bare α-Al2O3(0001), ordered monolayer of the carboxylic acid C8H8O2 (R-COOH → RCOO* + H*, R = benzyl, H* on a surface anion), 2.56 molecules per nm², 1 per cell by BEEF-vdW on rev-vdW-DF2 geometries (remark: not checked against measurements) => average reaction energy per adsorbate (uncoated surface and gas as reference, negative = favourable) -2.32 eV
amorphous InGaO_x (In/Ga = 3/1), O atom (bonded to 3 In and 1 Ga; 3.82 Å from the defect) at interstitial H (charge +1; as a hydroxyl; nearest metals Ga at 2.5 Å, In at 2.5 Å, Ga at 2.7 Å, In at 2.7 Å and Ga at 3.0 Å) by r2SCAN (remark: not checked against measurements; a learned potential made the glass; includes a lasting rearrangement of the glass; without the cell's charged background, about 0.2 eV higher per unit of positive charge; with the core hole its sign may differ) => initial-state O 1s core-level shift (CLS) from the mean O binding energy in the defect-free film 0.03 eV, initial-state O 1s core-level binding energy shift relative to the same atom in the defect-free structure 0.12 eV
the reaction SiH4* → SiH3* + H* on Ni/Si-terminated NiSi(111) precovered with 1.3 iPr-amd per nm², 1.54 nm² cell, iPr-amd: N,N'-diisopropylacetamidinate by rev-vdW-DF2 (remark: not checked against measurements; an adsorbed state may be short-lived) => reaction energy with each species adsorbed separately -1.00 eV
intermediate formed during Ge–O scission of the SiGe model cluster GeH(SiH3)2-OH by aqueous HCl, 3 further explicit waters, etchant at 1 mol/L, its parts already together, associative path; at this point: adduct by ωB97M-V/SMD//B3LYP-D4 => Ge-O Wiberg bond order (bond to the leaving group) 0.17, IAO charge on the central Ge atom 0.30 e, charge of the departing O atom in the intrinsic atomic orbital basis -0.76 e, Wiberg bond index of the newly formed Ge–Cl bond 0.60
(2×1)-reconstructed Si(100) surface with one Si–OH and one Si–H per dimer, all Si–OH on the same side of the row, O atom (in C3HCoNO4; bonded to C; accepting an H bond from O; one of 3 alike) of reacted Co(CO)3(NO) (turned into C3HCoNO4 (with H from the slab, on Si)), adsorption density 0.85 nm⁻² by r²SCAN ΔSCF on r²SCAN+rVV10 geometries (remark: its lab check passed, but had no case like this; the surface is metastable, as it has a lower form; other products may be lower) => O 1s binding energy (referenced to the vacuum level of the adsorbate-free surface, calibrated to one measured line) 537.42 eV
amorphous InZnO_x (In/Zn = 1/3), In atom (neighbours O at 2.07, 2.08, 2.17, 2.23 and 2.24 Å; nearest metal Zn at 3.08 Å; 3.94 Å from the defect) at an O vacancy (charge +2; the missing O was bonded to 3 In and 1 Zn; nearest metals In at 2.0 Å, Zn at 2.3 Å, In at 2.4 Å, In at 2.7 Å and In at 3.5 Å) by r2SCAN (remark: not checked against measurements; a learned potential made the glass; includes a lasting rearrangement of the glass; without the cell's charged background, about 0.2 eV higher per unit of positive charge; with the core hole its sign may differ) => initial-state In 1s core-level shift (CLS) from the mean In binding energy in the defect-free film 0.00 eV, initial-state In 1s core-level binding energy shift relative to the same atom in the defect-free structure 0.57 eV
gaseous SbCl2(OiPr), name: dichloro(isopropoxo)antimony by binary-encounter-Bethe (BEB) theory on Hartree-Fock orbitals with an ωB97M-V threshold (remark: this method missed its lab check) => peak electron-impact TICS 19.1 Å²
Hf-site Zn near the a-HfO2/a-InGaZnO4 interface, d = 1.3 Å from interface 2 into a-HfO2, local coordination 6 × O by HSE06 (remark: one site in one model; a metastable level; includes a wider rearrangement of the stack; involves a charge at which the stack's own anions bond to each other; this method missed its lab check; includes rebonding) => energy of the vertical +1 → 0 charge transition level measured from the valence band edge of amorphous InGaZnO4 3.05 eV, E_relax after vertical transition (+1 → 0) 1.53 eV, energy of the vertical 0 → +1 charge transition level measured from the valence band edge of amorphous InGaZnO4 0.37 eV, E_relax after vertical transition (0 → +1) 1.15 eV, ΔQ (+1/0) 5.0 amu^½ Å
InP (F-43m), Bi on P's site at the P core of the 90° Shockley partial, Burgers vector 1/6⟨112⟩, line along ⟨110⟩, glide plane (111), core structure: glide set, with the double-period reconstruction, one defect per 16.7 Å of line by dielectric-dependent r²SCAN hybrid on r²SCAN geometries (remark: the same calculation in r2SCAN missed its lab check in Si) => defect–dislocation binding energy for q = 0, positive for attraction 0.54 eV
amorphous GaZnO_x (Ga/Zn = 1/2), Zn atom (neighbours O at 1.93, 1.93 and 1.99 Å; H at 1.70 Å; nearest metal Ga at 2.95 Å; 1.7 Å from the defect) at interstitial H (charge -1; as H on metal; nearest metals Zn at 1.7 Å, Ga at 1.7 Å, Ga at 2.7 Å, Zn at 2.8 Å and Zn at 3.1 Å) by LAK ΔSCF on r²SCAN geometries (remark: not checked against measurements; a learned potential made the glass; usually not the lowest form at this charge; without the cell's charged background, about 0.2 eV higher per unit of positive charge) => Zn 2p core-level binding energy shift relative to the Zn average in the defect-free film 0.11 eV
AlEt3 adsorbed on bare Al(111), undissociated, 0.91 molecules/nm² by r²SCAN+rVV10 => ΔΦ_ads -0.03 eV
HfN (No. 225), In diffusion by exchange with a vacancy, substituting for N, as a complex with a vacant N site by r2SCAN => net atomic charge of In from Bader analysis, lowest-energy state -1.45 e, m_In, lowest-energy state 0 μ_B, relaxation volume in the lowest-energy state 20.4 Å^3, shortest In-Hf distance in the lowest-energy state 2.51 Å, shortest In-N distance in the lowest-energy state 3.22 Å
F-terminated bixbyite In2O3(111) (3.4 F nm⁻²), reaction In* + 3 F* + THF(g) → In vacancy + InF3(THF)(g) at a top In atom (originally bonded to 3 O and 3 F), surface unit cell of 1.78 nm² by RPBE//r²SCAN+rVV10 (remark: not checked against measurements) => overall reaction energy per removed atom 3.01 eV
a bilayer of BiTeCl (Te-Bi-Cl from the bottom) sliding from AbC AbC to AbC BcA stacking, sites lettered from the bottom, anions in capitals by LDA (remark: not checked against measurements; the LDA lacks long-range dispersion) => AbC AbC-stacked interlayer binding energy 9.51 meV Å⁻²
oxygen interstitial in low-density a-InGaZnO4 with a density of 5.53 g cm⁻³, at a site where it rests at charge 0 as a peroxide ion, with O bonded to Zn at 2.00 Å, Ga at 2.05 Å, In at 2.38 Å, and O bonded to Zn at 1.97 Å, Zn at 2.11 Å by DD-PBE0 (remark: a learned potential made the glass; not checked against measurements, and a related check on crystals missed; a single hole may be bound too weakly; one site in one model; includes a lasting rearrangement of the glass) => effective U of the defect -0.27 eV
ZnO, As incorporated on the O sublattice, total magnetic moment 0 μB for q = +5 and 1 μB for q = +4, metastable configuration at q = +5 by r2SCAN (remark: it has rearranged away from the named sites; one charge is never the lowest (negative U); the same atoms are lower as another defect; an unsure charge correction) => ΔQ (+5/+4) 12.54 amu^½ Å, largest shift in atomic position between the relaxed +5 and +4 charge states 1.18 Å
first intermediate on the neutral-water route for aqueous cleavage of the Si–O bond of SiF3–OSi(OH)3 (cluster model of SiO2), 2 further explicit waters, in pure water, associative path; at this point: adduct by ωB97M-V/SMD//B3LYP-D4 => Si-O Wiberg bond order (bond to the leaving group) 0.71, IAO charge on the central Si atom 2.05 e, charge of the departing O atom in the intrinsic atomic orbital basis -1.03 e
α-cristobalite SiO2(101) with 4.9 single silanols per nm², reaction O-H* + SiH2Me2 → O-SiHMe2* + H2 (first ligand exchange), 1.63 nm² cell by HSE06-D3(BJ)//r²SCAN+rVV10 (remark: r2SCAN+rVV10 missed its lab check on barriers) => intrinsic activation energy (adsorbed state to transition state) 1.68 eV, TS energy relative to isolated reactants 1.23 eV, back-reaction barrier from the surface-bound products 2.50 eV, effective barrier with desorption included (largest climb from any state to a later one along the reaction path) 1.68 eV
the reaction Mo((CH3)3CN)2(N(CH3)2)2* → Mo(CH3C(CH2)(CH3)N)((CH3)3CN)(N(CH3)2)2* + H* on Mo(321) precovered with 5.4 CH3 per nm², 1.67 nm² cell by r²SCAN+rVV10//rev-vdW-DF2 (remark: the same calculation in rev-vdW-DF2 missed its lab check on clean surfaces' barriers; the layer rearranges into a higher form than its reference, and a lower one may exist; the search may have missed a lower arrangement of the layer) => E_TS − E(gas-phase reactant) -1.74 eV, transition-state energy relative to that on the clean surface, both referenced to the gas phase 2.99 eV
monoclinic HfO2(-111), hydroxylated with 2.3 nm⁻² terminal OH, 2.3 nm⁻² bridging OH and 2.3 nm⁻² H2O, reaction O-H* + SiH3(NiPr2) → O-SiH3* + HNiPr2 (first ligand exchange), surface cell area 1.31 nm² by RPBE//r²SCAN+rVV10 (remark: not checked against measurements; the by-product is still bonded) => ΔE_rxn from the separated reactants to the adsorbed products, prior to desorption 0.77 eV, desorption energy of the volatile product -0.28 eV
the reaction H2O* → OH* + H* on Ru(10-15) precovered with 0.6 cymene per nm², 1.69 nm² cell, cymene: p-cymene by rev-vdW-DF2 (remark: the search may have missed a lower arrangement of the layer) => O–H distance in the transition state, breaking bond 1.33 Å, TS imaginary mode frequency with a frozen slab (absolute value) 1310 cm-1, q_ads(TS), net Bader charge -0.34 e, zero-point energy correction to the forward activation energy -0.22 eV
amorphous GaZnO_x (Ga/Zn = 1/1), O atom (bonded to 2 Ga and 1 Zn; 3.06 Å from the defect) at an O vacancy (charge 0; the missing O was bonded to 2 Ga and 1 Zn; nearest metals Ga at 1.5 Å, Ga at 1.6 Å, Zn at 2.3 Å, Zn at 3.3 Å and Ga at 3.6 Å) by LAK on r²SCAN geometries (remark: such values missed their lab check; a learned potential made the glass) => ¹⁷O NMR quadrupolar coupling parameter C_Q 3.99 MHz
oxygen vacancy (V_O) in the vicinity of the Al2SiO5/GaN(0001) interface, interface 2: N-polar GaN (000-1) vs. amorphous Al2SiO5, site 3.7 Å inside the Al2SiO5, bonded to 1 Al + 1 Si by HSE06 (remark: one site in one model) => total spin magnetisation in charge state +2 0.00 μ_B, shortest Si-Al distance across the vacancy in charge state +2 5.23 Å
outward diffusion of O at the Si/Ti-terminated TiSi(210) surface, axes b < c < a, the most weakly bound atom of an adsorbed layer of 10.3 O atoms/nm² (10 per cell), with the others left on the surface, from its most stable site 2.15 to 4.3 Å deep to that up to 2.15 Å deep by BEEF-vdW on rescaled rev-vdW-DF2 geometries (remark: not checked against measurements) => overall classical barrier height (ZPE excluded) 0.56 eV